Calculated properties

Formula  System  Method  Remark  Core-level In 3d binding-energy shift (relative to its element's mean in the defect-free film) [eV]
amorphous InGaZnO4  In atom (with a share of the trapped electrons; neighbours O at 2.16, 2.18 and 2.32 Å; H at 2.12 Å; nearest metal Zn at 2.63 Å; 1.94 Å from the defect) at an O vacancy holding one H (charge -1; as H on metal; the missing O was bonded to 2 In and 1 Zn; nearest metals In at 1.9 Å, Zn at 2.2 Å, In at 2.2 Å, Ga at 3.3 Å and Ga at 3.6 Å)  HSE06 ΔSCF on r²SCAN geometries  not checked against measurements; a learned potential made the glass; it may ionize in a larger cell; metals trap two of the electrons, and in HSE06 such forms are almost never as stable as charge +1; includes a lasting rearrangement of the glass; without the cell's charged background, about 0.2 eV higher per unit of positive charge  -0.50